First-principles data

- NpAl₄(100) surface in #74, film thickness 8.8 Å: DFT-PBEsol (remark: not the ground state) work function φ 3.78 eV